* surface step CH3C(CH)C(CH2)CH3* + O* → CH3C(C)C(CH2)CH3* + OH* on the (10-15) face of ruthenium: r2SCAN+rVV10//rev-vdW-DF2 (remark: not checked against measurements) ΔE_rxn (species adsorbed separately) -0.44 eV
* dissociation of adsorbed C2H4 into adsorbed CH2CH and H on Ir(211): RPBE//rev-vdW-DF2 (remark: not checked against measurements) ΔE_rxn (species adsorbed separately) -0.34 eV
* *NH3 → *NH2 + *H on Mo(110) predosed with fluorine to 7.1 atoms nm⁻², 1.12 nm² surface supercell: RPBE//rev-vdW-DF2 (remark: not checked against measurements) ΔE_rxn (species adsorbed separately) -0.14 eV
* α-cristobalite SiO2(101) with 4.9 single silanols per nm², reaction O-H* + WCl5 → O-WCl4* + HCl (first ligand exchange), 1.63 nm² cell: HSE06-D3(BJ)//r2SCAN+rVV10 with a ωB97M-V cluster correction (remark: not checked against measurements) E_rxn (separated products vs. separated reactants) -0.92 eV, E_rxn with the gaseous product still adsorbed, relative to the separated reactants -1.31 eV, E_des of the gaseous product 0.39 eV
* otherwise clean silicon(001)-2×1, strained by −1.5% in-plane, reaction BH2* → BH* + H* (decomposition of an adsorbed fragment; the group's H moves to a surface Si atom that is three or more bonds from its site, and its B atom bonds to a surface Si atom that is two bonds from its site) at the two atoms of one dimer (Si-BH2 and Si-H), surface cell area 2.29 nm²: HSE06-D3(BJ)//r2SCAN+rVV10 (remark: not checked against measurements; a state with two lone dangling bonds may have a lower, spin-polarized form; the initial surface has a lower form; the surface rearranged as it relaxed) net energy change on reaction, ΔE -0.73 eV
* dissociation of adsorbed BO into adsorbed B and O on Al/Co-terminated CoAl(110): rev-vdW-DF2 (remark: not checked against measurements) ΔE_rxn (species adsorbed separately) 0.65 eV
* amorphous HfO2 with 6.7 OH per nm², reaction SiMe3(NEt2) → SiMe3* + NEt2* (SiMe3(NEt2) = (diethylamino)trimethylsilane), 1.19 nm² cell: optB88-vdW//r2SCAN+rVV10 (remark: not checked against measurements; a product has no bond to the surface, and might desorb; one patch of a glass that a learned potential made) reaction energy with the products still adsorbed, referenced to the separated reactants -0.68 eV
* elementary step CHCHCHCHC* → CCHCHCHC* + H* on Si-terminated MoSi2(10-11) (hexagonal phase): rev-vdW-DF2 (remark: not checked against measurements) ΔE_rxn (species adsorbed separately) 0.29 eV
* surface step C2H2* + O* → CHC* + OH* on the (211) face of rhodium: rev-vdW-DF2 (remark: not checked against measurements) ΔE_rxn (species adsorbed separately) -0.54 eV
* silicon (amorphous, hydrogenated, 10 at.% H, cell formula H12Si108), reaction Si-Si + H2 → Si-H + H-Si of one molecule with one Si-Si bond, one typical site, d(Si–Si) = 2.44 Å, attacked Si bound to 4 Si, leaving Si to 4 Si, ∠(attacked–leaving–neighbor) = 99°, 107°, 132°: rev-vdW-DF2 on r2SCAN+rVV10 geometries (remark: the same calculation in r2SCAN+rVV10 missed its lab check on reaction energies; a learned potential made the glass; some cells of the glass have a lower form) reaction energy ΔE referenced to the isolated molecule and the bare glass, negative if favorable 0.78 eV
* cleavage of hydrogen from surface-bound CH3CH2CH2CH2, with CH3CH2CH2CH and H both staying adsorbed, on RuAl(100) terminated by aluminum: optB88-vdW//rev-vdW-DF2 (remark: not checked against measurements) ΔE_rxn (species adsorbed separately) 0.75 eV
* reaction Ti(CH3CH(CH3)O)2* → Ti(CH3CH(CH3)O)(CH3C(CH3)O)* + H* on Si-terminated C54-TiSi2(111): optB88-vdW//rev-vdW-DF2 (remark: this method puts whole depositions too far uphill) ΔE_rxn (species adsorbed separately) 0.45 eV
* cyclo[CH(SiCl)CHCHCHCH](ad) → Cp(ad) + SiCl(ad) on Ni2Si(100) (δ phase, Ni-terminated, b < a < c): rev-vdW-DF2 (remark: not checked against measurements) ΔE_rxn (species adsorbed separately) 0.19 eV
* the reaction OC(O)CC(O)CFO* → OC(O)CC(O)CO* + F* on Cu(111): rev-vdW-DF2 (remark: not checked against measurements) ΔE_rxn (species adsorbed separately) 0.56 eV
* a-WO3 surface (4.1 OH nm⁻²) representing the native oxide of tungsten, reaction Hacac → acac* + H* (by O-H scission; Hacac = acetylacetone (enol)), 1.46 nm² surface unit cell: rev-vdW-DF2//r2SCAN+rVV10 (remark: not checked against measurements; one patch of a glass that a learned potential made) reaction energy with the products still adsorbed, referenced to the separated reactants -1.09 eV
* clean (111) surface of bixbyite In2O3, ligand transfer O* + BBr3 → O-BBr2* + Br*, which hands Br to a top In atom (originally bonded to 5 O), surface unit cell of 1.78 nm²: HSE06-D3(BJ)//r2SCAN+rVV10 (remark: not checked against measurements; the ligand ends on another atom) ΔE_rxn (separated reactants → product) -2.12 eV, energy of reaction at the most stable site found, referenced to the separated reactants -3.65 eV
* dissociation of adsorbed CH3N(C)CH2CNCH3 into adsorbed CH3N(C)CH2CNCH2 and H on Ni(111): RPBE//rev-vdW-DF2 (remark: not checked against measurements) ΔE_rxn (species adsorbed separately) 0.63 eV
* surface dissociation step SiClI2* + * → SiI2* + Cl* on Ni/Si-terminated NiSi(111): r2SCAN+rVV10//rev-vdW-DF2 (remark: not checked against measurements; the surface itself rearranges; a bond is so stretched that an adsorbate may be little more than its pieces) ΔE_rxn (species adsorbed separately) -1.01 eV
* reaction Zr(N(CH3)2)* → Zr(CH3NCH2)* + H* on Si-terminated ZrSi2(021) (axes c < a < b): RPBE//rev-vdW-DF2 (remark: this method puts whole depositions too far uphill) ΔE_rxn (species adsorbed separately) 0.40 eV